DFT results

a single Ru adatom on Cu(100) under 3% of biaxial tension was studied in transition-state theory on r²SCAN+rVV10 (remark: not checked against measurements; the adatom is metastable, as it's lower once it enters or rearranges the surface), where its adatom hop rate per path along the easy diffusion direction at 25 °C equals 0.081 s⁻¹, its adatom hop rate per path along the easy diffusion direction at 100 °C equals 45 s⁻¹, its adatom hop rate per path along the easy diffusion direction at 250 °C equals 61000 s⁻¹ and its adatom hop rate per path along the easy diffusion direction at 400 °C equals 3.3e+06 s⁻¹.
a single Ru atom adsorbed on a pseudomorphic Pd bilayer on Mo(110) was studied in transition-state theory on r²SCAN+rVV10 (remark: not checked against measurements; the adatom is metastable, as it's lower once it enters or rearranges the surface; the adatom is partly embedded, or the surface buckles under it; probably depends on the cell's size; the added element's arrangement is assumed), where its adatom hop rate per path along the easy diffusion direction at 25 °C equals 0.22 s⁻¹, its adatom hop rate per path along the easy diffusion direction at 100 °C equals 97 s⁻¹, its adatom hop rate per path along the easy diffusion direction at 250 °C equals 100000 s⁻¹ and its adatom hop rate per path along the easy diffusion direction at 400 °C equals 4.9e+06 s⁻¹.